Simulation summary

LAK on r2SCAN geometries predicts that a Zn atom (bonded to 4 O; 1.61 Å from the defect) at an O vacancy (charge +2; the missing O was bonded to 1 In, 1 Ga and 2 Zn; nearest metals Zn at 1.6 Å, In at 2.3 Å, Zn at 2.3 Å, Ga at 2.7 Å and In at 3.4 Å) in amorphous InGaZnO4 (cooled at 270 K/ps) (remark: such values missed their lab check; a learned potential made the glass) has a ⁶⁷Zn NMR quadrupolar coupling parameter C_Q of 20.6 MHz. HSE06 hybrid DFT gives amorphous indium gallium oxide (In:Ga = 2:1 in atomic ratio) with interstitial oxygen (peroxo site (q = 0 geometry), O(1)–In 2.15/2.15 Å, O(2)–Ga 1.93 Å, O(2)–In 2.30 Å) (remark: a learned potential made the glass; not checked against measurements, and a related check on crystals missed; a single hole may be bound too weakly; one site in one model) an effective Hubbard correlation energy U of the defect of -1.11 eV. HSE06 hybrid DFT predicts that H adatom adjacent to a vacant Mo site in suspended monolayer 2H-MoS2 (remark: not checked against measurements) has a pairing energy (positive = bound) for neutral pair from neutral constituents of 2.32 eV. r2SCAN+rVV10 predicts that AsH3 adsorbed on non-crystalline SiO2 with 4.1 surface OH groups per square nanometer (1.45 nm² supercell) (remark: not checked against measurements; one patch of a glass that a learned potential made; the slab has a lower form) has an adsorption energy for molecular (undissociated) adsorption, negative if favorable of -0.42 eV. HSE06 hybrid DFT gives a C dangling bond (backed by three C, a C on a Si site of the top layer) with added OH near the interface of SiO2 on the polar faces of 4H-SiC (model 4) (interface 1 (SiO2 on the silicon face, (0001), of 4H-SiC), 1.1 Å into the 4H-SiC) (remark: one site in one model) a total spin moment in charge state 0 of 0.00 Bohr magnetons. r2SCAN+rVV10//rev-vdW-DF2 gives the conversion of adsorbed CH3C(C)CHC(CH)CH3 and adsorbed oxygen into adsorbed CH3C(C)CHC(C)CH3 and adsorbed OH on Ru(0001) (remark: the same calculation in rev-vdW-DF2 missed its lab check) a barrier height from the separately adsorbed reactants of 1.53 eV. r2SCAN meta-GGA gives polar orthorhombic (Pca21) HfO2 with Ce on 12.5% of the cation sites ((111) film at -2% biaxial strain, one quasi-random Hf28Ce4O64 cell, single domain, axis 1 the long one and 3 along the polarization as counted from fluorite) (remark: not checked against measurements) a stiffness matrix element C44 of 90 GPa, a stiffness matrix element C55 of 87 GPa and a stiffness matrix element C66 of 127 GPa. one-shot HSE06 on r2SCAN+rVV10 orbitals and geometries gives a freestanding (101)-oriented tetragonal HfO2 (P42/nmc) thin film with a thickness of 5 cation layers (orientation given for a 3.6 × 3.6 × 5.2 Å bulk cell, excess oxygen bound as peroxide, 1 O per 45 Å² cell on each surface) (remark: this method missed its lab check; the k-mesh can miss a band edge) a bulk-referenced ionization potential (average of the two surfaces) of 8.98 eV. ωB97X-D3(BJ) predicts that the reactant complex (RC) for HfCl4 + HOSiH2OSiH2OH → Hf(OSiH2OSiH2OH)Cl3 + HCl in the gas phase (singlet; second reactant: a molecular model of a pair of neighbouring silanols; surface modeled: silica) has a hafnium–chlorine distance for the bond that the reaction cleaves of 2.43 angstrom, a Hf–Cl Mayer BO (bond cleaved in the reaction) of 0.90, a hydrogen–oxygen distance for the bond that the reaction cleaves of 0.97 angstrom, a H–O Mayer BO (bond cleaved in the reaction) of 0.89, a Hf–O separation for the bond created by the reaction of 2.32 angstrom and a Mayer bond order of the Hf–O bond formed in the reaction of 0.34. RPBE gives CuMg2 (Fddd, orthorhombic) (a < b < c) (remark: not checked against measurements) an e-ph coupling constant of 0.201, a transport electron-phonon coupling constant λ_tr along a of 0.186, a transport electron-phonon coupling constant λ_tr along b of 0.192, a λ_tr,c of 0.186 and an ω_log of 17.5 meV. r2SCAN meta-GGA gives Ru diffusing interstitially in Zr (P63/mmc, hexagonal) a magnetic moment of Ru in the lowest-energy state of 0.0 Bohr magnetons, a ΔV_rel (ground state) of 17.1 Å3 and a shortest Ru-Zr distance in the lowest-energy state of 2.37 angstrom. harmonic transition-state theory on RPBE//rev-vdW-DF2 predicts that SiH3CH2CHCH2* dissociation to CH2CHCH2* + SiH3* on CoSi2(111)-Si has a log10(k_rev/s⁻¹) at 300 °C, per site at unit coverages of -4.7 and a log10 of the reaction probability per incident gas molecule at 300 °C of -20.4. RPBE predicts that MgO (Fm-3m, cubic) (under (001)[100] shear, all other stress components relaxed) (remark: not checked against measurements) has an engineering shear strain at peak shear stress of 21 %. BEEF-vdW on rev-vdW-DF2 geometries gives an ordered monolayer of the alkyne C12H5F17 (R-C≡CH → RCC* + ½ H2, R = 1H,1H,2H,2H-perfluorodecyl) on clean Cu(111) (Γ = 2.6 molecules nm⁻², 1/cell) (remark: not checked against measurements) an energy change per molecule on reaction of the gas with the uncoated surface (negative if energy is released) of -1.05 eV and a surface work function prior to functionalisation of 4.99 eV. rev-vdW-DF2//r2SCAN+rVV10 gives the reaction [CH3O3S]* + Mo(CO)6 → [CH3O3S]Mo(CO)5* + CO at a full inhibitor layer of methanesulfonic acid (bound by MeSO3H + OH* → CH3SO3* + H2O; 3.6 per nm²), less one molecule per cell, on amorphous Al2O3 with 7.2 OH per nm² (1.11 nm² cell) (remark: not checked against measurements; one patch of a glass that a learned potential made; the slab has a lower form) an apparent activation energy relative to the separated reactants of 0.90 eV, an activation barrier relative to the adsorbed state of 1.41 eV, a reaction energy from the separated reactants to the adsorbed products of 0.44 eV and a reaction energy from the separated reactants to the separated products of 0.44 eV. r2SCAN ΔSCF on r2SCAN+rVV10 geometries gives a C atom (bonded to 3 H and Si; one of 3 alike) of intact adsorbed SiMe3(OMe) on bare (110) face of NiAl (adsorbate coverage of 1.08 per nm²) (remark: not checked against measurements) an initial-state part of the C 1s shift (relative to C bonded to 3 H and Si in gaseous SiMe3(OMe), after adding the adsorbate-free surface's work function) of 1.29 eV. ωB97M-V/SMD//B3LYP-D4 gives the aqueous cleavage of the Ge-Ge bond of GeH2F-GeH3 (a cluster model of germanium) by OH⁻ (3 further explicit waters, etchant at 1 mol/L, associative path) (remark: this method missed its lab check; no saddle was found, so a constrained structure stands in for it) a ΔE_elec of TS1 (Ge-O formation) vs. separated reactants of -19.8 kJ mol⁻¹ and a ΔE‡_elec (separated reactants → TS2, Ge–Ge bond rupture) of -3.9 kJ mol⁻¹. r2SCAN+rVV10 predicts that the reaction Y-O + HF → Y-F + H-O of one molecule with one Y-O bond in amorphous Y2O3 network (one scissile bond of 3.91 Å picked for a low-energy TS, attacked Y centre bearing 5 O, departing O bearing 3 Y at 81°, 89° and 136° to the scissile bond) (remark: this method missed its lab check on reaction energies; a learned potential made the glass; other bonds change too; the search is unsure in glasses with a metal; the molecule falls apart with no barrier; the attacked bond doesn't fully break; counted from a lower form of the glass) has an energy of the product minus that of the free molecule plus the empty glass of -2.04 eV. RPBE + transition-state theory with r2SCAN vibrations predicts that Si2Ta (P6222, hexagonal) (stoichiometric compound) (remark: the same calculation in r2SCAN missed its lab check on diffusion in compounds; a lower path may exist) has a local Arrhenius slope −k_B ∂ln D/∂(1/T) at 300 °C for net-transport, non-tracer D of whole formula units along c of 5.13 eV, a log10 of the mass-transport (not tracer) diffusion coefficient of whole formula units in cm²/s at 100 °C along the c axis of -69.4, a log10 of the mass-transport (not tracer) diffusion coefficient of whole formula units in cm²/s at 300 °C along the c axis of -45.2 and a log10 of the mass-transport (not tracer) diffusion coefficient of whole formula units in cm²/s at 400 °C along the c axis of -38.5. r2SCAN+rVV10 gives Y-doped polar orthorhombic HfO2 (Pca2₁) with Y on 6.25% of cation sites and charge-compensating vacancies on 1.56% of O sites ((111) layer biaxially strained by 0%, one Hf30Y2O63 quasirandom cell, no configurational averaging) (remark: not checked against measurements) a lattice parameter a of 5.240 angstrom, a lattice constant b of 5.036 angstrom and a unit-cell edge c of 5.079 angstrom. r2SCAN+rVV10//rev-vdW-DF2 predicts that Ta(CH3C(CH2)CH3)(CH3)3Cl adsorbed on Al-terminated Al3Ta(110) (remark: the same calculation in rev-vdW-DF2 missed its lab check) has a formation energy taking Ta(s), CH4(g), HCl(g) and H2(g) as the reference states of 4.31 eV. HSE06 hybrid DFT predicts that As on Si's site next to interstitial C in 4H-SiC (P63mc) (4H polytype, charge 0, spin 1/2, on the hexagonal site of Si, about Cs symmetry, nucleus: Si with 5 C at 1.91 to 2.10 Å, 1.98 Å from the atom with the most spin) has a N↑ − N↓ in the atom's Voronoi cell of -0.001 electrons, a s-projected spin magnetization within the atom's PAW sphere of -0.002 electrons, a site-projected net spin of p character (PAW sphere) of -0.005 electrons and a d-orbital spin population in the atom's PAW sphere of 0.002 electrons. r2SCAN meta-GGA gives Al_{N} in AlN (defect charge of +2) (remark: leaves out electrons in basins with no nucleus) a net atomic charge from Bader analysis for one Al atom 0.5 Å from the center of the defect of 0.38 e, a net atomic charge from Bader analysis for one Al atom 2.2 Å from the center of the defect of 2.24 e, a partial charge q from Bader analysis of one Al atom 2.3 Å away from the defect center, the lower in signed value of 2 types there of 2.20 e, a Bader charge of one Al atom 2.3 Å from the defect center (higher value of the 2 types at that distance) of 2.26 e, a partial charge q from Bader analysis of one N atom 2.5 Å away from the defect center, the lower in signed value of 2 types there of -2.48 e and a Bader charge of one N atom 2.5 Å from the defect center (higher value of the 2 types at that distance) of -2.41 e. DFT (PBEsol) predicts that monoclinic P21/c HfO2 with Zr replacing 75% of the cations, the Zr filling neighbouring cation planes one after another, normal to the polar phase's c axis (relaxed lattice, Zr24Hf8O64 simulation cell) (remark: not checked against measurements) has an average high-frequency dielectric constant ε_∞ of 5.22.